Calculations on Ag4PbMg13In2Te20 (310) (space group I-4, No. 82) with r2SCAN+rVV10 (remark: may be polar) yield an E_surf of 0.5 J/m².
Calculations on anti-Ruddlesden-Popper Sr4Sb2O (space group I4/mmm, No. 139) with r2SCAN+rVV10 yield a calculated energy band gap of 1.3 eV.